Simulation summary

Crystal & Symmetry & Case & Theory & Result \\
\hline
CuIn$_{2}$Se$_{3}$Br & P1 & ε = +2% along [100], all other strain components zero & GGA-PBE & average nearest-neighbor distance ⟨d$_{NN}$⟩ 2.504 Å; smallest first-neighbour distance of bromine 2.748 Å; largest Br–ligand distance in the first coordination shell 2.758 Å \\
Fe$_{2}$CoPtB$_{4}$ & Pm & constrained to the Fe$_{2}$CoNiB$_{4}$ lattice & GGA-PBEsol & average nearest-neighbor distance ⟨d$_{NN}$⟩ 1.927 Å; avg. NN distance at the Pt site (7 neighbors) 2.188 Å \\
Ti$_{2}$CdPb & Pmmm & +1.5% biaxial (001) strain at constant perpendicular cell length & GGA-PBE & average nearest-neighbor distance ⟨d$_{NN}$⟩ 2.979 Å; smallest first-neighbour distance of lead 3.044 Å; largest Pb–ligand distance in the first coordination shell 3.131 Å \\
TaPF & P3m1 & ε = +2% along [1$\bar{1}$00], all other strain components zero & PBE+D3(BJ) & average nearest-neighbor distance ⟨d$_{NN}$⟩ 2.330 Å; smallest first-neighbour distance of phosphorus 2.437 Å; largest P–ligand distance in the first coordination shell 2.438 Å \\